First-principles data

With DFT (PBEsol), we obtain for substitutional cadmium on the aluminum site (site 2 of 2) in ordered In0.6Al0.4P0.2As0.8 (Cm) (1 in 6) a lattice constant a of 7.237 Å, a lattice constant b of 4.182 Å, a lattice constant c of 17.16 Å, a mean distance from the doped site to its 4 nearest neighbours of 2.622 Å and a change in volume per atom of 0.985 %.
With HSE06@PBE, we obtain for an ultrathin sheet of ordered In0.5Al0.25Ga0.25Se0.5Te0.5 (Pm) (2 layers) (remark: doubtful) an ionization potential of 6.08 eV.
With HSE06@PBE, we obtain for the (010) surface plane of AlAs3Ga2 (Cm) (6.0 Å film) a theoretical band gap of 0.81 eV.
Calculations on In2GaAlO6 (R3) with DFT (PBEsol) yield a theoretical band gap of 2.15 eV.
With DFT (PBEsol), we obtain for the (110) surface plane of GeIrRuSi (P4mm) (10.3 Å film) a mean distance to the nearest neighbour of 2.496 Å, a distance between the film's outermost nuclei of 8.576 Å and a shortest distance between two atoms of 2.407 Å.
Calculations on a neutral zirconium antisite on the hafnium site in Hf2O8SnZr (Fmm2) (24-atom cell, from the pure elements) with DFT (LDA) (remark: doubtful: it includes the strain energy of another functional's geometry) yield a defect formation energy of -0.03 eV.
With rigid-ion Morse (force field), we obtain for the (100) surface plane of ordered Mg0.5Zn0.5O (C2/m) (6.4 Å film) a surface energy of 1.06 J/m².
Calculations on the (010) surface plane of Fe3Mn (C2/m) (3.6 Å film) with DFT (LDA) (remark: doubtful) yield a work function of 4.82 eV.
Calculations on B2NP (P-4m2) with DFT (PBEsol) yield a theoretical widest gap near the Fermi level of 0.375 eV and a theoretical gap between filled and empty levels of 0.375 eV.
With DFT (PBE), we obtain for Co3GeSi2Ti3 (P-6) an energy of formation of -0.73 eV per atom.
With DFT (PBEsol), we obtain for Mo2Te8WZr (Pm) (remark: doubtful: it includes the strain energy of another functional's geometry) an energy of formation of -0.29 eV per atom.
Calculations on Cd3MgTe6Zn2 (P31m) with SevenNet-l3i5 (machine-learned potential) yield a bulk modulus of 37 GPa.
With DFT (LDA), we obtain for an ultrathin sheet of graphite (C) (P6_3/mmc) (3 layers) a cleavage energy of 0.14 J/m².
Calculations on a neutral oxygen vacancy defect (next to 1 Ge and 1 Si) in ordered Ge0.25Si0.75O2 (P-4) (24-atom cell) with DFT (PBEsol) yield a mean outward shift of the defect site's first shell of neighbours of -0.306 Å and a largest shift of a host atom of 0.751 Å.
Calculations on Mo3WSi8 (Immm) with SevenNet-l3i5 (machine-learned potential) yield a bulk modulus of 206 GPa.
With DFT (PBE), we obtain for a sheet of PbO a lattice constant a of 4.050 Å and a height between the outermost atoms of 2.389 Å.